DFT results

We ran DFT (r2SCAN) on La2Pt4AgGa3 (space group P-4m2) and found that its energy of formation is -0.95 eV per atom.
When Ba4BiTe2Cl (space group I4/mmm) is calculated with r2SCAN+rVV10, the energy of formation is -1.97 eV per atom.
We ran r2SCAN+rVV10 on C10H12CuN6S2 (space group P21/c) and found that its energy of formation is -0.01 eV per atom.
We ran r2SCAN+rVV10 on PbSe2 (space group Pnnm) and found that its energy of formation is -0.34 eV per atom.